Formula; Space group; Case; Functional; Result; experiment
Ir3Al; I4/mcm; at 15 GPa; DFT-LDA; density of states within about 0.2 eV of the Fermi level 0.756 states/eV per atom; -
GaAl₇P₂As₆; Pm; -; DD-r2SCANH; calculated smallest direct gap 2.268 eV; -
orthorhombic BaTiO₃; -; [010]–[100] shear strain: +4.5%; vdW-DF-C09; calculated smallest direct gap 2.167 eV; unstrained BaTiO3 (tetragonal, P4mm): smallest direct gap 3.13 eV (single crystal, 298 K, from k^2 extrapolation, optical absorption edge)
TiAg; Pm3̄m; -; DFT (PBEsol); "density of states within about 0.2 eV of the Fermi level 0.957 states/eV per atom; mean Fermi velocity 2.865 10⁵ m/s; spin polarisation near the Fermi level -2.31 %; largest spin moment on one atom 0.684 μB"; -